Simulation summary

DFT-PBEsol run on orthorhombic Sr2Sc2O5 (Pbam, orthorhombic), at 6 GPa finished: calculated lowest direct band-gap energy E_dir = 2.909 eV
DFT-PBEsol run on α-BiFeO3, biaxial ε_∥ = -2%, (11-20) plane finished: effective mass of electrons = 2.61 mₑ
PET-OMAD-S+D3(BJ) (machine-learned potential) run on rhombohedral LaH2Br (R-3m, rhombohedral) finished: V/N = 17.1 Å^3/atom
DFT-PBEsol run on tetragonal Fe5BGe2 (I4/mcm, tetragonal), biaxial ε_∥ = +2%, (100) plane finished: DOS within ~0.4 eV of E_F = 0.890 states/eV per atom, spin polarization near E_F = -56.11 %, largest atomic spin magnetic moment = 2.043 μB, mean biaxial stress (tension positive) = 5.499 GPa
DFT-PBEsol run on Zr8Pt4Zn3Hg (Immm) finished: V/N = 18.1 Å^3/atom
rVV10 run on trigonal TiWAl10 (P312, trigonal) (remark: doubtful) finished: largest atomic spin magnetic moment = 0.117 μB
DFT-r2SCAN run on monoclinic ordered RbTe0.75Se0.25 (Pm, monoclinic) finished: V/N = 38.9 Å^3/atom
DFT-PBEsol run on cubic La6In2C (Fm-3m, cubic), at 6 GPa finished: calculated bandgap = 0.00 eV
optB86b-vdW run on orthorhombic Sr6ZnIn (Cmmm, orthorhombic) finished: DOS within ~0.2 eV of E_F = 0.881 states/eV per atom
PET-OMat-S (machine-learned potential) run on orthorhombic Ta3CoAu2Zn6 (Cmmm, orthorhombic) (remark: not the ground state) finished: G_H = 50.30 GPa, E_Hill = 134.3 GPa, Voigt-Reuss-Hill Poisson ratio ν_VRH = 0.335, polycrystalline longitudinal sound velocity = 4.046 km s⁻¹, aggregate shear-wave velocity V_S = 2.017 km s⁻¹, Debye temperature from elastic constants = 270.0 K
DFT-PBEsol run on cubic TiPdNi4 (F-43m, cubic), +1.2% axial strain in the [001] direction finished: V/N = 11.8 Å^3/atom
DFT (LDA) run on hexagonal SnS2 (P6_3/mmc, hexagonal) finished: DOS within ~0.2 eV of E_F = 0.201 states/eV per atom
DFT-PBEsol run on orthorhombic Ag5Al6 (Immm, orthorhombic) finished: a = 4.223 angstrom, lattice parameter b = 6.992 angstrom, c-axis length = 12.52 angstrom, crystallographic density D_x = 6.299 g/cc, average nearest-neighbor distance = 2.688 angstrom, shortest Al–neighbor distance in the first coordination shell = 2.653 angstrom
WC run on orthorhombic ordered Ga0.5In0.5P0.5As0.5 (Pmm2, orthorhombic) finished: calculated bandgap = 0.19 eV
SG4 run on monoclinic ordered Zr0.25Ti0.75O2 (Pm, monoclinic), -1.2% axial strain in the [010] direction finished: V/N = 12.0 Å^3/atom
TM run on Rh3IrAl4 (P4/mmm), -1% biaxial strain in the (110) plane finished: DOS within ~0.2 eV of E_F = 0.271 states/eV per atom